DFT results

r2SCAN+rVV10 predicts that the band of the symmetric As-H stretch of AsH2 bonded to Si (mixed with the Si-H stretch of SiH bonded to three Si; one mode per cell) at the reacting site after the step AsH3(g) → AsH2* + H* (at two bonded surface atoms (bare Si and bare Si)) on otherwise H-covered Si(110) (1.3 nm² cell) (remark: not checked against measurements; this method's intensities are noisy on Si and Ge, and weak ones by twofold or more; the product may have lower forms) has an out-of-plane IR intensity per cell of 2.9 km/mol. rev-vdW-DF2 predicts that the band of the bend of OH bonded to Hf and Si (mixed with the Si-O stretch of OH bonded to Si; motion of the slab's own bonds; one mode per cell) at the reacting site after the step O-H* + Hf(OMe)4 → O-Hf(OMe)3* + MeOH on OH-terminated α-cristobalite SiO2(101) with 4.9 single Si-OH groups per nm² (1.6 nm² cell) (remark: not checked against measurements; the product may have lower forms) has an out-of-plane IR intensity per cell of 86 km/mol.